Relaxed structures from a DFT study of the reaction HCOOH* → HCO* + OH* on Rh(211) precovered with 5.6 Cl per nm²

They can include metastable forms and reference structures, such as a clean host or a free molecule. Learned potentials proposed many of the starting structures, and made any amorphous part.

A slab (Cl6Rh72), relaxed in rev-vdW-DF2 with the first 36 atoms held:
78
Lattice="10.4379 0 0 -2.0876 10.227 0 0 0 25" pbc="T T F"
Rh 9.394 0.852 6
Rh 7.307 2.557 6
Rh 5.219 4.261 6
Rh 3.131 5.966 6
Rh 1.044 7.67 6
Rh -1.044 9.375 6
Rh 3.479 0 6.778
Rh 1.392 1.704 6.778
Rh -0.696 3.409 6.778
Rh 7.654 5.114 6.778
Rh 5.567 6.818 6.778
Rh 3.479 8.523 6.778
Rh 5.915 0.852 7.556
Rh 3.827 2.557 7.556
Rh 1.74 4.261 7.556
Rh -0.348 5.966 7.556
Rh 8.002 7.67 7.556
Rh 5.915 9.375 7.556
Rh 0 0 8.334
Rh 8.35 1.704 8.334
Rh 6.263 3.409 8.334
Rh 4.175 5.114 8.334
Rh 2.088 6.818 8.334
Rh 0 8.523 8.334
Rh 2.436 0.852 9.112
Rh 0.348 2.557 9.112
Rh 8.698 4.261 9.112
Rh 6.611 5.966 9.112
Rh 4.523 7.67 9.112
Rh 2.436 9.375 9.112
Rh 6.959 0 9.89
Rh 4.871 1.704 9.89
Rh 2.783 3.409 9.89
Rh 0.696 5.114 9.89
Rh -1.392 6.818 9.89
Rh 6.959 8.523 9.89
Rh 7.295 2.543 10.64
Rh 5.209 4.253 10.644
Rh 3.121 5.95 10.646
Rh 1.038 7.659 10.632
Rh 9.387 0.826 10.663
Rh -1.062 9.366 10.653
Rh 1.368 1.693 11.436
Rh 9.73 3.391 11.398
Rh 7.655 5.082 11.431
Rh 5.537 6.807 11.428
Rh 3.469 8.51 11.4
Rh 1.385 10.2 11.435
Rh 5.898 0.868 12.217
Rh 3.839 2.557 12.2
Rh 1.74 4.268 12.206
Rh -0.346 5.963 12.181
Rh 8.02 7.664 12.193
Rh 5.9 9.382 12.191
Rh 8.327 1.692 12.982
Rh 6.259 3.415 12.996
Rh 4.178 5.114 13.012
Rh 2.07 6.796 12.983
Rh 0.01 8.524 12.986
Rh 0.018 0.032 13.062
Rh 2.466 0.85 13.704
Rh 0.347 2.561 13.7
Rh 8.638 4.25 13.724
Rh 6.616 5.963 13.691
Rh 4.528 7.632 13.712
Rh 2.394 9.34 13.717
Rh 2.776 3.445 14.439
Rh 4.864 1.754 14.539
Rh 0.771 5.162 14.485
Rh 9.016 6.844 14.456
Rh 6.92 8.436 14.455
Rh 4.947 10.214 14.476
Cl 8.397 9.972 15.484
Cl -0.671 3.397 15.707
Cl 3.502 8.471 15.716
Cl 6.727 1.661 16.07
Cl 0.173 6.739 16.165
Cl 3.394 2.343 16.378
